DFT results

With r2SCAN meta-GGA, we obtain for TaSn2GaO6 (R3) an electron effective mass of 1.33 m_e.
Calculations on MgTiN2 (Pmmn) with r2SCAN meta-GGA yield an electron effective mass of 0.40 m_e.
Calculations on AlAuO2 (R-3m) with r2SCAN meta-GGA yield an electron effective mass of 0.58 m_e.
With r2SCAN+rVV10, we obtain for YCu3Te3 (R-3) an electron effective mass of 0.66 m_e.